First-principles data

r2SCAN on HSE06 geometries run on h-boron nitride, vacancy–H complex (V_B–Hᵢ), at the measured lattice, charge -1, spin 1/2, about C2v symmetry, nucleus: N with 3 B at 1.44 to 1.48 Å, 2.46 Å from the atom with the most spin, mean of 2 alike finished: ¹⁴N nuclear quadrupole coupling constant = -0.09 MHz, net spin within the atom's Voronoi cell = 0.025 electrons
PBEsol on HSE06 geometries run on AlN (aluminum nitride), vacancy–H complex (V_N–Hᵢ), charge +1, spin 1/2, about C1 symmetry, nucleus: N with 4 Al at 1.86 to 1.89 Å, 1.86 Å from the atom with the most spin, mean of 2 alike (remark: this charge is never the stable one; the sign means little, as η is near 1) finished: ¹⁴N nuclear quadrupole coupling constant = 0.20 MHz
r2SCAN on HSE06 geometries run on beta-Si3N4 in P63/m, interstitial Au, charge 0, spin 1/2, about C3h symmetry, nucleus: N with 3 Si at 1.73 to 1.74 Å, 5.42 Å from the atom with the most spin, mean of 6 alike finished: ¹⁴N nuclear quadrupole coupling constant = -2.31 MHz, net spin within the atom's Voronoi cell = 0.003 electrons
r2SCAN on HSE06 geometries run on sinoite (disilicon dinitride oxide), B–vacancy complex (B_Si–V_O), charge 0, spin 1/2, about C1 symmetry, nucleus: N with 3 Si at 1.72 to 1.73 Å, 1.73 Å from the atom with the most spin finished: ¹⁴N nuclear quadrupole coupling constant = -2.01 MHz, net spin within the atom's Voronoi cell = 0.069 electrons